PBEsol run on Pt3W [Pm-3n, #223] finished: volume per atom = 15.4 Å³ per atom
CHGNet 0.3.0 (machine-learned potential) run on CoIn2PbO6 [R3] finished: volume per atom = 13.1 Å³ per atom
PET-OMat-S (machine-learned potential) run on Al3As8Ga5 [Cm, #8], at 8 GPa finished: volume per atom = 21.4 Å³ per atom
HSE06 run on Al2P2Sr [P6_3/mmc, #194] finished: volume per atom = 22.7 Å³ per atom
r²SCAN run on Pd10SeS7 [P1], -2% uniaxial strain along [010] finished: volume per atom = 17.0 Å³ per atom
r²SCAN run on La2MnP4Pd3 [P-4m2, #115] (remark: not the ground state) finished: volume per atom = 18.2 Å³ per atom
PET-OMAD-S (machine-learned potential) run on Al5N3As2 [R3m] finished: volume per atom = 14.1 Å³ per atom
rVV10 run on C3H3N7S3 [P-1, #2] finished: volume per atom = 13.4 Å³ per atom